Simulation summary

With a mean-field microkinetic model on rev-vdW-DF2 (worse than guessing on published processes), we obtain for Ir thermal ALD (CpIr(CH2CHCHCH2)/purge/HCOOH/purge) on Ir(211) (doses: 10 Pa for 2 s then 100 Pa for 10 s, with 5 s purges) (remark: this model missed its lab check; every site acts as a step edge in the model; the precursor already loosens a ligand as it lands; the model has no sink for the precursor's carbon, so any that stays limits growth; no growth of Ir, with solid C favoured; that may be false, as this functional puts deposition too far uphill; not yet steady) a net number of Ir atoms deposited per unit area per cycle at 200 °C of 0.037 atoms/nm².